Q: What does r²SCAN give for C14 Laves phase ThMn2 (P63/mmc)?
A: The relative change in magnetic moment per unit volumetric strain, (dM/M)/(dV/V) is 0.73 and the hydrostatic bulk modulus is 61.1 GPa.

Q: What does r²SCAN give for Mn11Si5 (Pm-3m)?
A: The relative change in magnetic moment per unit volumetric strain, (dM/M)/(dV/V) is 1.50 and the hydrostatic bulk modulus is 213 GPa.

Q: What does r²SCAN give for ZrCoRhAl (F-43m)?
A: The relative change in magnetic moment per unit volumetric strain, (dM/M)/(dV/V) is 1.26 and the hydrostatic bulk modulus is 172 GPa.

Q: What does r²SCAN give for BaCa₂RuO₅ (Immm)?
A: The relative change in magnetic moment per unit volumetric strain, (dM/M)/(dV/V) is 0.14 and the hydrostatic bulk modulus is 131 GPa.

Task: estimate the r²SCAN result for Ti₃Fe₂Rh (P4/mmm).
Answer: relative change in magnetic moment per unit volumetric strain, (dM/M)/(dV/V) 3.69 and hydrostatic bulk modulus 156 GPa

Q: What does r²SCAN give for B2 VMn?
A: The relative change in magnetic moment per unit volumetric strain, (dM/M)/(dV/V) is 1.97 and the hydrostatic bulk modulus is 89.9 GPa.

Task: estimate the r²SCAN+U result for Zn₂TaMoO₆ (P2₁/m).
Answer: relative change in magnetic moment per unit volumetric strain, (dM/M)/(dV/V) 0.20 and hydrostatic bulk modulus 198 GPa

Q: What does r²SCAN give for FeIr₆Ga₅ (Immm)?
A: The relative change in magnetic moment per unit volumetric strain, (dM/M)/(dV/V) is 0.43 and the hydrostatic bulk modulus is 248 GPa.

Q: What does r²SCAN give for Zr6FeAl2H10 (P-62c)?
A: The relative change in magnetic moment per unit volumetric strain, (dM/M)/(dV/V) is 1.22 and the hydrostatic bulk modulus is 127 GPa.

Q: What does r²SCAN give for orthorhombic Mn2B (Fddd)?
A: The relative change in magnetic moment per unit volumetric strain, (dM/M)/(dV/V) is 1.73 and the hydrostatic bulk modulus is 222 GPa.

Q: What does r²SCAN give for C15 HfFe₂ (Fd3̄m)?
A: The relative change in magnetic moment per unit volumetric strain, (dM/M)/(dV/V) is 1.10 and the hydrostatic bulk modulus is 157 GPa.

Task: estimate the r²SCAN result for HfVCo (Amm2).
Answer: relative change in magnetic moment per unit volumetric strain, (dM/M)/(dV/V) 4.87 and hydrostatic bulk modulus 160 GPa